Task: estimate the GGA-PBEsol result for Mg5CdPt4Au2 (I4/mmm) (at 10 GPa).
Answer: density of states within about 0.4 eV of the Fermi level 0.231 states/eV per atom

Task: estimate the MS0 result for PdMn2Nb3 (No. 123).
Answer: density of states within about 0.4 eV of the Fermi level 0.574 states/eV per atom

Q: What does r²SCAN give for ZnAlRu3Ta (No. 139)?
A: The density of states within about 0.4 eV of the Fermi level is 0.605 states/eV per atom and the highest zone-centre vibration of the computed cell is 322.1 cm⁻¹.

Task: estimate the GGA-PBEsol result for Al3NiCoRu (No. 99).
Answer: density of states within about 0.4 eV of the Fermi level 0.446 states/eV per atom and highest zone-centre vibration of the computed cell 394.6 cm⁻¹